First-principles data

According to HISS, interstitial H in amorphous In-Ga-Zn oxide (In:Ga:Zn = 4:2:3) (168-atom sample no. 4, Fermi level at the conduction band minimum, against ½H2) (remark: a learned potential made the glass; the activation energy is too high, to judge by measurements) has a formation plus migration energy for long-range diffusion, from the lowest-energy site, charge state +1 of 0.61 eV.

At the r²SCAN + SOC level, hexagonal Y5Ge3C (P63/mcm) (cell and coordinates from the r²SCAN meta-GGA) shows a G/A (ballistic) across (0001) of 0.379 ×10¹⁵ S/m², a G/A (ballistic) across (10-10) of 0.134 ×10¹⁵ S/m², a G/A (ballistic) across (11-20) of 0.134 ×10¹⁵ S/m² and a G/A (ballistic) across (10-11) of 0.303 ×10¹⁵ S/m².

At the a mean-field microkinetic model on rev-vdW-DF2 (worse than guessing on published processes) level, ruthenium thermal ALD on the Ru(0001) surface by alternating RuF5 and CH3OH pulses (doses: 10 Pa for 2 s then 100 Pa for 10 s, with 5 s purges) (remark: this model missed its lab check; no growth of Ru; that may be false, as this functional puts deposition too far uphill; the outcome rests on a by-product's vapour pressure, which is very unsure) shows a net Ru GPC at 100 °C of 0.00 atoms/nm².

At the r²SCAN+rVV10 level, one Cu atom on suspended single-layer 1H-MoS2 with a pair of neighbouring V_S in the upper face (relaxed adsorption geometry, approach from above) (remark: this method missed its lab check) shows an atom height above the monolayer mid-plane of 1.82 Å.